{"formula": "In₂Te₂S₃", "sg": "C2/m", "xc": "TASK", "hole mass (harmonic mean over directions) [m_e]": 0.273}
{"formula": "anatase TiO₂", "sg": "I4₁/amd", "case": "+3.38% [001]/[100] shear strain", "xc": "r²SCAN", "hole mass (harmonic mean over directions) [m_e]": 1.487, "energy relative to the unstrained cell [meV/atom]": 2.114, "shear stress [GPa]": 1.776, "expt.": "unstrained TiO2 (anatase, I41/amd): hole mass 0.8 m_e"}
{"formula": "ZnGa₂SnO₆", "sg": "R3", "case": "+1% [112̄0] uniaxial strain", "xc": "LDA", "remark": "doubtful", "hole mass (harmonic mean over directions) [m_e]": 1.990}
{"formula": "C₆H₈Ga₂O₄", "sg": "P1̄", "xc": "rVV10", "remark": "doubtful", "hole mass (harmonic mean over directions) [m_e]": 1.302}